Computed values

rev-vdW-DF2 gives Ir ad-cluster of 2 atoms on a freestanding MoS₂ sheet one layer thick, lacking one in 16 of its top S atoms (best structure from the search, no reaction with the substrate) (remark: the same calculation in r2SCAN+rVV10 missed its lab check; each separated part has a vacancy of its own) a binding energy per atom against isolated adatoms (positive if bound) of -0.32 eV and an energy to detach one atom as an isolated adatom of -0.64 eV.
r²SCAN+rVV10 gives a 5-atom Co cluster on bare β-Mo2N(001) (lowest form found, unreacted with the surface) (remark: this method missed its lab check; rests on an intact structure that is metastable against reacting with the surface; the slab's magnetism may be an artefact) a binding energy per atom against isolated adatoms (positive if bound) of 0.28 eV, a binding energy per atom against free atoms (positive if bound) of 4.04 eV and an energy to split into adsorbed clusters of 3 and 2 atoms of 0.76 eV.
PBEsol predicts that aluminum cluster containing 5 atoms on alpha-cristobalite SiO₂(101), single silanol density 4.9 per nm² (best structure from the search, no reaction with the substrate) (remark: the same calculation in r2SCAN+rVV10 missed its lab check; rests on an intact structure that is metastable against reacting with the surface) has a binding energy per atom against isolated adatoms (positive if bound) of 1.37 eV, an energy per atom relative to the bulk metal of 1.64 eV, a binding energy per atom against free atoms (positive if bound) of 2.17 eV and an energy to split into adsorbed clusters of 3 and 2 atoms of 2.88 eV.
r²SCAN+rVV10 predicts that Mo_2 cluster adsorbed on Ta(110) (best structure from the search, no reaction with the substrate) (remark: this method missed its lab check) has a binding energy per atom against isolated adatoms (positive if bound) of 0.24 eV, an energy to detach one atom as an isolated adatom of 0.47 eV, an energy per atom relative to the bulk metal of 0.90 eV and a binding energy per atom against free atoms (positive if bound) of 5.08 eV.
r²SCAN+rVV10 predicts that a 4-atom Ni cluster on bare MgO(100) (lowest form found, unreacted with the surface) (remark: this method missed its lab check) has a binding energy per atom against isolated adatoms (positive if bound) of 1.23 eV, an energy to detach one atom as an isolated adatom of 1.77 eV, an energy per atom relative to the bulk metal of 2.08 eV, a binding energy per atom against free atoms (positive if bound) of 2.76 eV and an energy to split into adsorbed clusters of 2 and 2 atoms of 1.69 eV.
r²SCAN+rVV10 gives Re_5 cluster on the clean α-Al₂O₃(0001) surface (best structure from the search, no reaction with the substrate) (remark: this method missed its lab check) a binding energy per atom against isolated adatoms (positive if bound) of 3.12 eV, an energy to detach one atom as an isolated adatom of 4.20 eV, an energy per atom relative to the bulk metal of 3.15 eV, a binding energy per atom against free atoms (positive if bound) of 4.81 eV and an energy to split into adsorbed clusters of 3 and 2 atoms of 4.43 eV.
PBEsol predicts that Mn_6 cluster on graphene (best structure from the search, no reaction with the substrate) (remark: the same calculation in r2SCAN+rVV10 missed its lab check; a cluster changed between flat and heaped in this method; the flat form may be barely stable, or a saddle) has a binding energy per atom against isolated adatoms (positive if bound) of 1.77 eV, an energy to detach one atom as an isolated adatom of 2.68 eV, a binding energy per atom against free atoms (positive if bound) of 2.25 eV, an energy to split into adsorbed clusters of 4 and 2 atoms of 3.58 eV and an energy to split into adsorbed clusters of 3 and 3 atoms of 3.29 eV.
r²SCAN+rVV10 predicts that the TiN(100)-supported In_4 cluster (bare support) (best structure from the search, no reaction with the substrate) (remark: this method missed its lab check) has a binding energy per atom against isolated adatoms (positive if bound) of 0.63 eV, an energy to detach one atom as an isolated adatom of 1.06 eV, a binding energy per atom against free atoms (positive if bound) of 2.55 eV and an energy to split into adsorbed clusters of 2 and 2 atoms of 0.85 eV.
PBEsol gives a 3-atom Al cluster on Ti(0001) (lowest form found, unreacted with the surface) (remark: the same calculation in r2SCAN+rVV10 missed its lab check; the program warned about an electronic state; the slab's magnetism may be an artefact) a binding energy per atom against isolated adatoms (positive if bound) of 0.21 eV, an energy to detach one atom as an isolated adatom of 0.35 eV, an energy per atom relative to the bulk metal of -0.32 eV and a binding energy per atom against free atoms (positive if bound) of 4.13 eV.
r²SCAN+rVV10 gives Ir_6 cluster adsorbed on Ru(0001) (best structure from the search, no reaction with the substrate) (remark: this method missed its lab check; a larger cell may hold a lower, longer shape) a binding energy per atom against isolated adatoms (positive if bound) of 0.70 eV, an energy to detach one atom as an isolated adatom of 1.38 eV, an energy per atom relative to the bulk metal of 0.74 eV, a binding energy per atom against free atoms (positive if bound) of 6.83 eV, an energy to split into adsorbed clusters of 4 and 2 atoms of 1.98 eV and an energy to split into adsorbed clusters of 3 and 3 atoms of 1.99 eV.
RPBE gives molybdenum cluster (n = 5) on a bare WC(0001) substrate with an tungsten-terminated surface (best structure from the search, no reaction with the substrate) (remark: the same calculation in r2SCAN+rVV10 missed its lab check) a binding energy per atom against isolated adatoms (positive if bound) of 0.41 eV, an energy to detach one atom as an isolated adatom of 0.29 eV, an energy per atom relative to the bulk metal of 0.87 eV, a binding energy per atom against free atoms (positive if bound) of 4.78 eV and an energy to split into adsorbed clusters of 3 and 2 atoms of 1.05 eV.
HSE06+D3(BJ)//r²SCAN+rVV10 predicts that the AlN(10-10)-supported Ru_6 cluster (bare support) (best structure from the search, no reaction with the substrate) (remark: the same calculation in r2SCAN+rVV10 missed its lab check; a larger cell may hold a lower, longer shape; the program warned about an electronic state; the flat form isn't level) has a binding energy per atom against isolated adatoms (positive if bound) of 1.32 eV, a binding energy per atom against free atoms (positive if bound) of 4.28 eV and an energy to split into adsorbed clusters of 4 and 2 atoms of 2.73 eV.